Calculated properties

- vacant O site near the boundary between non-crystalline Al2O3 and non-crystalline In3GaZn2O8, 6.7 Å into the amorphous In3GaZn2O8 from interface 2, total charge +2, reaction: H in the O vacancy + H on a nearby anion → the vacancy + H2: HSE06 + transition-state theory with a kT/h prefactor (remark: one path at one site in one model; an end point may not be fully relaxed; the end differs between HSE06 and r2SCAN; not checked against measurements) log10 of the ZPE-corrected reverse rate constant in s⁻¹ at 125 °C 7.5, log10 of the ZPE-corrected reverse rate constant in s⁻¹ at 400 °C 9.9
- gas-phase reaction Rh(hfac)(CO)2 + NH3 → Rh(NH2)(CO)2 + Hhfac, hfac: hexafluoroacetylacetonato: r²SCAN-D4//PBE0-D3(BJ) (remark: not checked against measurements) molar enthalpy of reaction, Δ_rH_m, at 298 K 160.8 kJ mol⁻¹
- amorphous HfO2 surface bearing 6.7 OH groups per nm², reaction [C4H9O3P]H* + Hf(OtBu)4 → [C4H9O3P]Hf(OtBu)3* + tBuOH (Hf(OtBu)4 = tetrakis(tert-butoxo)hafnium) at a full inhibitor layer of butylphosphonic acid (bound by BuPO3H2 + OH* → PC4H10O3* + H2O; 3.3 per nm²), less one molecule per cell,, 1.19 nm² periodic slab, gas held at 10 Pa: transition-state theory on r²SCAN+rVV10 (remark: not checked against measurements; crowded by its periodic images; one patch of a glass that a learned potential made; other bonds change too; with estimated vibrations) log10 of the net turnover frequency in s⁻¹ at 150 °C, neglecting competing reactions -1.3, log10 of the net turnover frequency in s⁻¹ at 250 °C, neglecting competing reactions -2.2, log10 of the net turnover frequency in s⁻¹ at 350 °C, neglecting competing reactions -2.9
- gas-phase dissociative ionization e⁻ + NEt → CH3CHN + H⁺ + 2 e⁻, parent molecule: ethylnitrene: B2GP-PLYP-D3(BJ)//ωB97X-D3(BJ) (remark: not checked against measurements) thermochemical threshold at 0 K 14.83 eV